[DFT (PBEsol)] LiTi₂C (R3m, No. 160): lowest zone-centre optic mode frequency (negative when imaginary) = 126.6 cm^-1
[r2SCAN meta-GGA] Nb₂IrPt₅ (I4/mmm, No. 139), -1% axial strain in the [100] direction: lowest zone-centre optic mode frequency (negative when imaginary) = 61.74 cm^-1